First-principles data

Formula, Case, Theory, Remark, Result
"Si(100)-(2×1), with one Cl on each dimer atom", "Xe atom (no bond to the surface) of reacted XeF2 (split into Xe (with no bond to the surface) and 2 × F (on Si)), coverage 0.85 per nm²", r2SCAN+rVV10, other products may be lower, z coordinate relative to the highest non-hydrogen atom of the slab without adsorbate 3.0 Å
Si–O bond-breaking reaction of the HF2⁻ anion with the silylated oxide or low-κ film model cluster SiF3-OSi(CH3)3 in water, "3 further explicit waters, etchant at 1 mol/L, associative path", PBE0-D3(BJ)/SMD//B3LYP-D4, "this method missed its lab check; rough, as its top isn't a saddle", activation free energy at 25 °C (largest rise from the reactants or any earlier minimum) 34.1 kJ/mol; per-bond log10 TST rate (rate in s⁻¹) for 1 M etchant at T = 25 °C 6.8
3-atom Cu nucleus on a W(110) substrate, "lowest form found, unreacted with the surface", PBEsol, the same calculation in r2SCAN+rVV10 missed its lab check, E_b = [n E_adatom/slab − E_cluster/slab − (n − 1) E_slab]/n 0.16 eV; dissociation energy for loss of one atom as an isolated adatom 0.26 eV; ΔE per atom relative to bulk metal 0.04 eV; E_b = (E_slab + n E_atom − E_cluster/slab)/n 4.04 eV
gas-phase reaction TiBr2 → TiBr + Br, -, ωB97M-V//PBE0-D3(BJ), -, DH_298 (bond dissociation enthalpy) 411.4 kJ/mol; Gibbs free energy of reaction at 298 K and 1 bar 376 kJ/mol; Gibbs free energy of reaction at 500 K and 1 bar 350 kJ/mol; Gibbs free energy of reaction at 700 K and 1 bar 324 kJ/mol